Simulation summary

With MACE-MPA-0 (machine-learned potential), we obtain for the (10-10) surface of TaMnGe (P-62m, hexagonal) (22.2 Å thick layer) a surface energy of 2.01 J/m².
Calculations on the (110) surface of CuAl8 (I4/mmm) (11.9 Å film) with DFT-HSE06 (remark: doubtful: it includes the strain energy of another functional's geometry) yield a surface energy of 1.03 J/m².
With DFT-HSE06, we obtain for the (001) surface of Nb3WMo8 (Immm, orthorhombic) (9.5 Å thick layer) (remark: doubtful: it includes the strain energy of another functional's geometry) a surface energy of 3.76 J/m².
Calculations on the (010) surface of Mo3GeSi5 (Imm2, orthorhombic) (9.6 Å thick layer) with DFT-HSE06 (remark: doubtful: it includes the strain energy of another functional's geometry) yield a surface energy of 3.13 J/m².
With TM, we obtain for the (100) surface of MgLaCu2Al (I-4m2, tetragonal) (4.1 Å thick layer) (remark: doubtful: it includes the strain energy of another functional's geometry) a surface energy of 1.32 J/m².
With SevenNet-0 (machine-learned potential), we obtain for the (010) surface of CrAu8Ag2 (P-1, triclinic) (9.8 Å thick layer) (remark: not the ground state) a surface energy of 0.83 J/m².
With PET-OMat-S (machine-learned potential), we obtain for the (110) surface of Fe4Ir (I4/m, tetragonal) (13.7 Å thick layer) a surface energy of 2.55 J/m².
Calculations on the (010) surface of Ta3Mo (Immm, orthorhombic) (6.9 Å thick layer) with r2SCAN+SOC (remark: doubtful: it includes the strain energy of another functional's geometry) yield a surface energy of 2.79 J/m².